We ran r2SCAN on one impact of a neutral 25 eV Ar atom on amorphous SiO2 with 2.1 OSiMe3 and 2.1 OH per nm² (incident along the normal, aimed at a point 0.1 Å from the highest Si atom, on a line that passes 1.55 Å from H 1.8 Å above the top and 1.67 Å from H 1.9 Å above the top, slab at 0 K, at the moment of the greatest force on the projectile) (remark: not checked against measurements; one trajectory, not a mean; a learned potential made the glass) and found that its E_pot − E_pot(slab at rest, projectile at ∞) is 13.45 eV. When a hydroxyl's O at interstitial H (charge +1) in amorphous indium gallium zinc oxide with an atomic ratio of In:Ga:Zn = 5:1:6 is calculated with r²SCAN with half a core hole (remark: such values missed their lab check; a learned potential made the glass; some sites aren't minima in HSE06; some sites include a lasting rearrangement of the glass), the centroid of the O K-edge X-ray absorption spectrum between 528 and 548 eV, broadened by 1 eV, aligned to the experimental peak of ZnO and averaged over the 7 sites where O is coordinated by 3 In is 539.85 eV, the mean O K-edge absorption centroid energy of the 8 O atoms bonded to 1 In and 2 Zn (window 528–548 eV, broadening 1 eV, energy scale calibrated to the measured peak of ZnO) is 539.98 eV, the mean shift of the O K-edge absorption onset relative to the same atom in the defect-free structure (30 sites) is 2.10 eV, the shift of the O K-edge absorption threshold with respect to the same atom in the absence of the defect, minimum across 30 sites is 1.05 eV, the maximum signed shift among 30 sites of the O K-edge NEXAFS onset from that of the same atom in the defect-free cell is 2.72 eV and the site-to-site variation in the shift of the oxygen K-edge onset (1σ, 30 sites) is 0.38 eV. When Ir migration by the interstitial mechanism in Mo3Si (Pm-3n) is calculated with r2SCAN, the Bader charge of Ir in the lowest-energy configuration is -2.21 e, the magnetic moment of Ir in the lowest-energy state is 0 Bohr magnetons, the ground-state relaxation volume is 24.0 Å^3, the closest Ir-Si contact in the lowest-energy structure is 2.13 Å and the closest Ir-Mo contact in the lowest-energy structure is 2.48 Å. We ran ωB97X-D3(BJ) on gas-phase ligand exchange between PtCl2(CO)2 and SiF4 to form PtClF(CO)2 and SiClF3 and found that its length of the newly formed Pt–F bond in the first product is 1.93 Å, its Mayer bond order of the new Pt-F bond in the first product is 0.66, its Hirshfeld stockholder charge on the first product's platinum atom is 0.38 e, its new Si–Cl bond length in the second product is 2.00 Å, its second-product Mayer bond order for the newly created Si–Cl bond is 1.28 and its Hirshfeld charge of the silicon atom in the second product is 0.59 e. We ran r²SCAN ΔSCF on r²SCAN+rVV10 geometries on an I atom (bonded to H, and to 3 Rh of the surface) of intact adsorbed HI on pristine rhodium (111) substrate (coverage 1.01 per nm²) (remark: its lab check passed, but had no case like this; at best metastable, as a reacted form is lower) and found that its I 3d5/2 binding energy (referenced to the Fermi level, calibrated to one measured line) is 620.83 eV. We ran rev-vdW-DF2 on AlH2Cl adsorbed on Al/Cu-terminated θ-CuAl2(101) and found that its ΔE_ZPE,ads is 0.05 eV, its Bader charge on the adsorbate (net) is -0.46 e, its adsorption-induced work function shift Δφ for a surface area of 1.41 nm² per adsorbate is 0.40 eV and its highest harmonic vibrational frequency of the adsorbate is 1464 1/cm. When a complex of a Li-for-Zn substitution and a Ga antisite on the Zn site in InGaZnO4 (P2/m) (Ga and Zn ordered in rows, charge +1, spin 1/2, about C1 symmetry, nucleus: Ga with 4 O at 1.83 to 1.88 Å, 2.65 Å from the atom with the most spin) is calculated with DD-PBE0 on HSE06 geometries, the ⁶⁹Ga quadrupole coupling constant is -8.86 MHz and the site spin magnetisation (Voronoi-cell integration) is -0.004 electrons. We ran harmonic transition-state theory on optB88-vdW//rev-vdW-DF2 on the reaction Ti(NH3)CpCl* → Ti(NH3)(Cp)* + Cl* on N/Ti-terminated TiN(100) (remark: the same calculation in rev-vdW-DF2 missed its lab check on barriers) and found that its log₁₀ of the forward rate constant kf (s⁻¹) at 200 °C is 5.4, its log₁₀ of the forward rate constant kf (s⁻¹) at 300 °C is 6.7 and its log₁₀ of the forward rate constant kf (s⁻¹) at 400 °C is 7.7. We ran HSE06 on r²SCAN geometries on an In atom (bonded to 4 O; to 5 O without the defect; 3.11 Å from the defect) at interstitial H (charge -1; as a hydroxyl; nearest metals Ga at 2.4 Å, Ga at 2.5 Å, In at 3.1 Å, Ga at 3.3 Å and Ga at 3.3 Å) in amorphous indium gallium zinc oxide with an atomic ratio of In:Ga:Zn = 1:2:1 (remark: such values missed their lab check, which had only other elements; a learned potential made the glass; metals trap two of the electrons, and in HSE06 such forms are almost never as stable as charge +1; includes a lasting rearrangement of the glass) and found that its quadrupole coupling constant C_Q of ¹¹⁵In is 371 MHz. When a V_O carrying 2 extra H atoms near the HfO2/Si(001) heterointerface (2.7 Å into the amorphous HfO2 from interface 1, the upper (001) face of Si against HfO2) is calculated with r2SCAN (remark: one site in one model; the same calculation in HSE06 missed its lab check), the Fermi energy relative to the Si VBM at which charge states +2 and 0 are equally stable is 0.63 eV. We ran HSE06 ΔSCF on r²SCAN+rVV10 geometries on an F atom (bonded to Ta; F-Ta 1.88 Å; one of 4 alike) of intact adsorbed TaF5 on Si(111):H with a single H on every topmost Si atom (coverage 0.87 per nm²) (remark: its lab check passed, but had no case like this) and found that its F 1s core-level binding energy (CLBE, from the surface's pre-adsorption vacuum level, aligned to one measured peak) is 690.51 eV. When a free-standing 1.09 nm thick (001) film of HfSi2 (Cmcm) (6 atomic layers, 300 K, current along [100]) is calculated with RPBE on rescaled r²SCAN geometries (remark: not checked against measurements), the ballistic-limit G/W (chemical potential shift Δμ = -0.2 eV) is 5.91 G₀/nm, the ballistic-limit G/W (chemical potential shift Δμ = -0.1 eV) is 5.49 G₀/nm, the ballistic-limit G/W (chemical potential shift Δμ = +0.1 eV) is 5.34 G₀/nm and the ballistic-limit G/W (chemical potential shift Δμ = +0.2 eV) is 4.60 G₀/nm. We ran r2SCAN on a complex of a H interstitial and an Al-for-Ge substitution in quartz-type GeO2 (charge 0, C1 symmetry, local vibrational mode: the highest of 6, mainly a stretch of O-H) and found that its Δω_harm (H→D at the defect) is -934.6 1/cm, its ν(H)/ν(D) (harmonic, H → D at the defect) is 1.373 and its Δω_harm (¹⁶O → ¹⁸O at an O site 0.98 Å from the defect H) is -11.4 1/cm. When a complex of a Sc-for-Hf substitution and a N-for-O substitution in HfO2 (Pca2_1) (charge +1, spin 1/2, on the O site with 3 Hf at a mean 2.10 Å, about C1 symmetry, nucleus: Hf with 6 O at 2.04 to 2.21 Å and 1 N at 2.19 Å, 2.19 Å from the atom with the most spin) is calculated with HSE06 (remark: the electron may be partly the host's own; the isotropic part lacks core polarization), the isotropic hyperfine coupling constant of ¹⁷⁷Hf is -16.1 MHz and the dipolar ¹⁷⁷Hf hyperfine coupling constant T (A∥ = a_iso + 2T) is -0.34 MHz. We ran ωB97X-D3(BJ) on the gas-phase abstraction Al(CH3CH(CH3)O)(CH3)2 + NH2 → Al(CH3C(CH3)O)(CH3)2 + NH3 and found that its Hirshfeld stockholder charge on the first product's aluminum atom is 0.62 e, its new N–H bond length in the second product is 1.01 Å, its second-product Mayer bond order for the newly created N–H bond is 1.00 and its Hirshfeld charge of the nitrogen atom in the second product is -0.33 e. We ran RPBE on rescaled r²SCAN geometries on O trapped at a vacancy of V in VC (Fm-3m) (O next to 5 V, host C displaced off the lattice sites, including the vacancy's formation, O taken from O2 gas, removed V referred to the pure element) (remark: not checked against measurements; run without spin, though r2SCAN would give the crystal moments) and found that its dissolution energy neglecting zero-point vibrations is 1.03 eV and its solution energy E_sol with r²SCAN ZPE is 1.05 eV. When the gas-phase dissociation Sc(NH2)(OiPr)2 → Sc(OiPr)2 + NH2 is calculated with B2GP-PLYP-D3(BJ)//ωB97X-D3(BJ) (remark: not checked against measurements), the bond cleavage energy at 0 K is 4.22 eV. We ran r2SCAN on an O atom (bonded to 2 In and 1 Ga; 2.93 Å from the defect) at an O vacancy holding one H (charge -1; as H on metal; the missing O was bonded to 4 In; nearest metals In at 1.9 Å, In at 2.1 Å, In at 2.4 Å, In at 2.9 Å and Ga at 3.5 Å) in amorphous indium gallium zinc oxide with an atomic ratio of In:Ga:Zn = 3:2:1 (remark: not checked against measurements; a learned potential made the glass; it may ionize in a larger cell; metals trap two of the electrons, and in HSE06 such forms are almost never as stable as charge +1; without the cell's charged background, about 0.2 eV higher per unit of positive charge; with the core hole its sign may differ) and found that its initial-state O 1s core-level shift (CLS) from the mean O binding energy in the defect-free film is -0.50 eV and its initial-state chemical shift of the O 1s XPS binding energy from the same atom's defect-free value is 0.03 eV. We ran ωB97M-V//ωB97X-D3(BJ) on the gas-phase dissociation Sc(NH2)(OiPr)2⁺ → Sc(OiPr)2 + NH2⁺ (remark: not checked against measurements) and found that its energy of dissociation at 0 K is 7.20 eV. We ran r²SCAN-D4//rev-vdW-DF2 on gaseous ZnC7H16O in the saturated vapor over solid Zn4(OCH2tBu)4(Et)4 (molecular crystal, space group P42/n, 2 formula units per primitive cell) (remark: the same calculation in rev-vdW-DF2 missed its lab check on differences between like compounds; melting and decomposition are ignored; this method overstates metal-organics' vapor pressures, on average over tenfold; a very soft mode may overstate the entropy and pressure) and found that its molar fraction at a saturation vapour pressure of 1 Torr is 0.013. We ran DD-PBE0 on HSE06 geometries on an Os-for-Al substitution in alpha-Al2O3 (charge -2, spin 1/2, about C1 symmetry) (remark: this charge is never the stable one) and found that its integrated spin density summed over all Al sites is 0.02 electrons, its integrated spin density summed over all O sites is 0.26 electrons and its integrated spin density summed over all Os sites is 0.71 electrons. We ran RPBE on rescaled rev-vdW-DF2 geometries on a single Sn-for-Mo substitution 2.4 Å deep in the Si-terminated (10-11) slab of hexagonal MoSi2 (remark: the same calculation in rev-vdW-DF2 missed its lab check on pure metals; metastable, as a structure with a displaced host atom lies over 1 eV lower) and found that its substitution energy referenced to solid α-Sn and solid Mo is 4.61 eV and its segregation energy E_seg with respect to the same type of site at a depth of 4.6 Å (negative if this site is favoured) is -0.64 eV. When one Pb atom on a free-standing InSe monolayer missing one Se atom from its upper face is calculated with HSE06+rVV10 on r²SCAN+rVV10 geometries (remark: not checked against measurements; assumes that the spin changes freely), the energy barrier for penetration through the sheet from above, measured from the landing site is 1.60 eV and the permeation barrier through the sheet from the lower side, relative to the adsorption site where the atom lands is 1.11 eV. We ran DD-PBE0 on HSE06 geometries on a complex of an O-for-P substitution and an O-for-P substitution in zinc blende InP (charge +1, spin 1/2, about Cs symmetry, nucleus: P with 4 In at 2.56 Å, 6.53 Å from the atom with the most spin, mean of 2 alike) (remark: this charge is never the stable one; the isotropic part lacks core polarization) and found that its A_iso(³¹P) is 18.0 MHz and its ³¹P anisotropic hyperfine coupling constant b (A∥ = a + 2b) is 4.13 MHz. When a Zn atom (bonded to 4 O; 3.88 Å from the defect) at an O vacancy (charge 0; the missing O was bonded to 3 Ga; nearest metals Ga at 1.6 Å, Ga at 1.7 Å, Zn at 3.4 Å, Zn at 3.4 Å and Ga at 3.5 Å) in a-GaZnO (Ga:Zn = 2:1) is calculated with HSE06 on r²SCAN geometries (remark: such values missed their lab check; a learned potential made the glass; includes a lasting rearrangement of the glass), the ⁶⁷Zn NQCC (C_Q) is 20.2 MHz. We ran r2SCAN on an O atom (bonded to 2 Ga and 1 Zn; to 3 Ga and 1 Zn without the defect; 1.33 Å from the defect) at an O vacancy (charge +2; the missing O was bonded to 3 Ga and 1 Zn; nearest metals Ga at 1.9 Å, Ga at 2.3 Å, Zn at 2.5 Å, Ga at 2.8 Å and Ga at 3.0 Å) in a-GaZnO (Ga:Zn = 5:1) (remark: such values missed their lab check; a learned potential made the glass; includes a lasting rearrangement of the glass) and found that its nuclear quadrupole coupling constant C_Q of ¹⁷O is 4.89 MHz and its ηQ is 0.87. We ran rev-vdW-DF2 on an ordered monolayer of the amine C6H7N (R-NH2 → RNH2*, R = phenyl) on bare θ-TaN(0001), ending in Ta (3.84 molecules per nm², 2 per cell) (remark: a ring has leant over, and binds through its carbons) and found that its mean count of surface attachment bonds is 7 per molecule, its mean d(C_mol–Ta_surf) is 2.39 Å and its mean d(N_mol–Ta_surf) is 2.38 Å. We ran r2SCAN on HfN (Fm-3m) (in tension along [111], other stresses relaxed) (remark: past the first instability in r2SCAN) and found that its ε_trans (⊥ load, ⊥ [1-10]) at ε_axial = +35% is -4.1 %, its ε_trans (⊥ load, ⊥ [1-10]) at ε_axial = +37.5% is -4.0 %, its ε_trans (⊥ load, ⊥ [1-10]) at ε_axial = +40% is -3.9 %, its ε_trans (⊥ load, ⊥ [1-10]) at ε_axial = +42.5% is -4.0 %, its ε_trans (⊥ load, ⊥ [1-10]) at ε_axial = +45% is -4.0 % and its ε_trans (⊥ load, ⊥ [1-10]) at ε_axial = +47.5% is -4.1 %. When a Mn-for-Ga substitution in ordered Ga0.875Al0.125As (F-43m) (an ordered alloy, on the 4a site with 4 As neighbours at a mean 2.46 Å) is calculated with r2SCAN, the no. of unpaired electrons for defect charge 0 is 4, the no. of unpaired electrons for defect charge -1 is 5, the on-site magnetic moment of Mn in the 0 charge state, integrated over the PAW sphere is 4.03 Bohr magnetons and the on-site magnetic moment of Mn in the -1 charge state, integrated over the PAW sphere is 4.21 Bohr magnetons. When a Mo interstitial in ZB GaAs (net spin 1 μB at charge +1 and 0 μB at charge 0) is calculated with DD-r²SCAN + one-dimensional multiphonon theory with HSE06 coupling (remark: other routes probably dominate; such values missed their lab check badly, and real capture can be far faster), the electron trapping cross-section at 300 K, direct multiphonon mechanism, trap charge +1 before capture is 8.5e-18 cm². We ran r2SCAN on an O atom (bonded to 4 In; 2.63 Å from the defect) at an O vacancy (charge 0; the missing O was bonded to 3 In and 1 Zn; nearest metals In at 1.2 Å, In at 2.2 Å, In at 2.4 Å, Zn at 2.6 Å and In at 3.6 Å) in a-InZnO (In:Zn = 2:1) (remark: not checked against measurements; a learned potential made the glass; it may ionize in a larger cell; with the core hole its sign may differ) and found that its initial-state O 1s core-level shift (CLS) from the mean O binding energy in the defect-free film is 0.44 eV and its initial-state chemical shift of the O 1s XPS binding energy from the same atom's defect-free value is 0.53 eV. We ran r2SCAN on a Zn atom (neighbours O at 1.86, 2.07 and 2.14 Å; H at 1.61 Å; nearest metal Ga at 2.77 Å; 1.61 Å from the defect) at interstitial H (charge -1; as H on metal; nearest metals Zn at 1.6 Å, Zn at 1.8 Å, Zn at 3.1 Å, Zn at 3.2 Å and Ga at 3.3 Å) in amorphous Ga-Zn oxide (Ga:Zn = 1:5) (remark: not checked against measurements; a learned potential made the glass; usually not the lowest form at this charge; without the cell's charged background, about 0.2 eV higher per unit of positive charge; with the core hole its sign may differ) and found that its initial-state Zn 1s core-level shift (CLS) from the mean Zn binding energy in the defect-free film is 0.21 eV and its initial-state chemical shift of the Zn 1s XPS binding energy from the same atom's defect-free value is -0.08 eV.